1. Al2B4N5P (space group R3): HSE06+D3 calculated band-gap energy 2.80 eV
2. NSc6Sn2 (space group Fm-3m): WC calculated band-gap energy 0.00 eV
3. La2O6U (11-20) surface (space group P-3m1), 7.8 Å film: r²SCAN+rVV10 calculated band-gap energy 1.98 eV
4. MgPbSSe (11-20) surface (space group P-6m2), 4.0 Å film: HSE06 calculated band-gap energy 2.76 eV